Task: estimate the PBEsol result for Ag2 Ge1 Se8 Si1 Sn2 [C2].
Answer: density of states within about 0.4 eV of the Fermi level 0.356 states/eV per atom

Q: What does PBEsol give for As1 Bi2 Cd6 Ti15 [Fmmm]?
A: The density of states within about 0.4 eV of the Fermi level is 0.998 states/eV per atom, the shear modulus (Hill average) is 39.49 GPa, the Young's modulus (Hill average) is 106.0 GPa, the Poisson's ratio (Hill average) is 0.343, the longitudinal speed of sound in a polycrystal is 4.703 km/s and the transverse speed of sound in a polycrystal is 2.301 km/s.

Q: What does r²SCAN+SOC give for Ag6 Cu1 Ni3 Ru6 [Fmm2] (sheared by +4.5% between the [001] and [100] axes)?
A: The density of states within about 0.4 eV of the Fermi level is 0.975 states/eV per atom.

Q: What does WC give for Au1 Mn1 Zr6 [Cmmm]?
A: The density of states within about 0.4 eV of the Fermi level is 1.083 states/eV per atom.

Task: estimate the HISS result for Ge3 Mo5 [I4/mcm] (sheared by +2.25% between the [100] and [001] axes).
Answer: density of states within about 0.4 eV of the Fermi level 0.470 states/eV per atom

Q: What does HSE06+D3(BJ) give for Mo1 Nb2 S8 Ta1 [Pmm2] (at a pressure of 0.5 GPa)?
A: The density of states within about 0.4 eV of the Fermi level is 0.372 states/eV per atom.

Q: What does rVV10 give for Fe3 Pb1 Te2 [P6₃/mmc] (in the Fe₃GeTe₂ lattice)?
A: The density of states within about 0.4 eV of the Fermi level is 0.890 states/eV per atom, the spin polarisation near the Fermi level is -29.21 %, the elastic constant C11 is 178.7 GPa, the elastic constant C12 is 126.3 GPa, the elastic constant C13 is 35.58 GPa and the elastic constant C33 is 70.99 GPa.

Task: estimate the r2SCAN result for CaBiF6 [P-3].
Answer: density of states within about 0.4 eV of the Fermi level 0.852 states/eV per atom

Q: What does r²SCAN-L give for Nb3 O9 Pb2 Sn1 [Cmmm] (sheared by +3.38% between the [100] and [001] axes)?
A: The density of states within about 0.4 eV of the Fermi level is 0.373 states/eV per atom.

Q: What does PBEsol give for TiRuSi [Pnma] (-4.5% biaxial strain in the (001) plane)?
A: The density of states within about 0.4 eV of the Fermi level is 0.539 states/eV per atom, the energy relative to the unstrained cell is 47.57 meV/atom and the mean in-plane stress, positive in tension is -13.37 GPa.

Task: estimate the OFR2 result for C3 Si2 Sn7 [P3m1] (at a pressure of 6 GPa).
Answer: density of states within about 0.4 eV of the Fermi level 0.375 states/eV per atom

Task: estimate the optB88-vdW result for Au1 Ni4 Ru1 Si6 [Pmm2].
Answer: density of states within about 0.4 eV of the Fermi level 0.330 states/eV per atom

Q: What does revTPSS give for Cd3 F2 Sn1 [Cmcm] (at a pressure of 1 GPa)?
A: The density of states within about 0.4 eV of the Fermi level is 0.189 states/eV per atom.

Task: estimate the BEEF-vdW result for Nb1 S1 Se1 [Pm].
Answer: density of states within about 0.4 eV of the Fermi level 0.599 states/eV per atom

Q: What does HSE03 give for Ca3 Ga2 Ru2 Sr1 [Cm]?
A: The density of states within about 0.4 eV of the Fermi level is 0.585 states/eV per atom.

Task: estimate the PBEsol result for tantalum dioxide [P2₁/c].
Answer: density of states within about 0.4 eV of the Fermi level 0.147 states/eV per atom

Q: What does r2SCAN give for Y3ScGa2Se6 [Cm] (+1.6% biaxial strain in the (100) plane)?
A: The density of states within about 0.4 eV of the Fermi level is 0.465 states/eV per atom, the energy relative to the unstrained cell is 3.841 meV/atom and the mean in-plane stress, positive in tension is 1.577 GPa.

Task: estimate the SCAN+rVV10 result for Ni6PtGe4 [P3m1].
Answer: density of states within about 0.4 eV of the Fermi level 0.573 states/eV per atom

Q: What does BEEF-vdW give for PtFe6Ni7 [P4/mmm] (at 4.5 GPa) (remark: doubtful: the average over energy may be far from the value at the Fermi level itself, and can even change the other way)?
A: The density of states within about 0.4 eV of the Fermi level is 0.854 states/eV per atom.

Q: What does vdW-DF3-opt2 give for BaSrGa2 [P21/m]?
A: The density of states within about 0.4 eV of the Fermi level is 0.772 states/eV per atom.

Q: What does HSE06 give for Nb4Mo8IrRh3 [Cm] (+3% biaxial strain in the (001) plane, other dimensions held)?
A: The density of states within about 0.4 eV of the Fermi level is 0.761 states/eV per atom, the energy relative to the unstrained cell is 52.44 meV/atom and the mean in-plane stress, positive in tension is 16.53 GPa.

Task: estimate the r²SCAN+D3(BJ) result for 4Hb-tantalum disulfide.
Answer: density of states within about 0.4 eV of the Fermi level 0.504 states/eV per atom

Q: What does r²SCAN+D3(BJ) give for Nb1 Re1 S8 Zr2 [Imm2] (under uniaxial strain of +1.5% in the [001] direction)?
A: The density of states within about 0.4 eV of the Fermi level is 0.274 states/eV per atom, the energy relative to the unstrained cell is 1.913 meV/atom and the uniaxial stress, positive in tension is 2.094 GPa.

Task: estimate the r2SCAN result for Al1 Ce1 Ga3 Ni1 [Cmcm].
Answer: density of states within about 0.4 eV of the Fermi level 1.304 states/eV per atom

Task: estimate the HSE06 result for Rh5NiAl6 [Cmmm].
Answer: density of states within about 0.4 eV of the Fermi level 0.274 states/eV per atom

Task: estimate the PBEsol result for C5 Ti2 W1 Zr2 [R-3m] (at a pressure of 4 GPa).
Answer: density of states within about 0.4 eV of the Fermi level 0.256 states/eV per atom

Q: What does r2SCAN give for CuCo2Al3 [I4/mmm] (+2.25% shear strain between [100] and [001])?
A: The density of states within about 0.4 eV of the Fermi level is 0.472 states/eV per atom, the energy relative to the unstrained cell is 2.700 meV/atom and the shear stress is 3.248 GPa.

Q: What does optB86b-vdW give for PtCoNi2Si8 [R-3m] (at 6 GPa)?
A: The density of states within about 0.4 eV of the Fermi level is 0.215 states/eV per atom.

Task: estimate the HSE06 result for Cd1 Co2 La2 Zn1 [P-3m1] (in the La₂Pd₂ZnCd lattice).
Answer: density of states within about 0.4 eV of the Fermi level 0.665 states/eV per atom, spin polarisation near the Fermi level -11.60 % and largest spin moment on one atom 2.077 μB

Q: What does r2SCAN give for Al1 In2 N2 Sb1 [P3m1] (remark: doubtful)?
A: The density of states within about 0.4 eV of the Fermi level is 0.150 states/eV per atom.

Task: estimate the PBEsol result for ScCu2Zn [P4/mmm] (P4/mmm order with 33% unlike pairs).
Answer: density of states within about 0.4 eV of the Fermi level 0.571 states/eV per atom and energy relative to the Fm-3m order 89.92 meV/atom

Q: What does rev-vdW-DF2 give for vanadium diselenide [P-3m1] (alternating spin-up and spin-down (0001) planes)?
A: The density of states within about 0.4 eV of the Fermi level is 0.667 states/eV per atom, the largest spin moment on one atom is 0.354 μB and the energy relative to the ferromagnetic start is -1.04 meV per V atom.